r²SCAN ΔSCF on r²SCAN+rVV10 geometries gives a surface W atom (bonded to 10 W, and to P of the adsorbate; 0.1 Å above the adsorbate-free surface's top heavy atom) beside intact adsorbed PH3 on W(110) (clean surface) (at a coverage of 0.88/nm²) (remark: its lab check passed, but had no case like this; at best metastable, as a reacted form is lower) a W 4f7/2 binding energy (referenced to the Fermi level, calibrated to one measured line) of 30.98 eV, an EB(W 4f7/2) − EB(substrate W 4f7/2) of -0.42 eV, an initial-state part of BE(W 4f7/2) − BE(substrate W 4f7/2) of -0.32 eV and a final-state (screening) contribution to the W 4f7/2 binding energy shift from the substrate line of -0.10 eV.